DFT results

compound & space group & functional & atomic volume [Å3/atom] \\
\hline
Er$_{2}$FeGa$_{8}$ & P4/mmm, no. 123 & DFT-r2SCAN & 17.6 \\
Th$_{5}$Ge$_{3}$ & P6$_{3}$/mcm, no. 193 & r²SCAN+rVV10 & 27.4 \\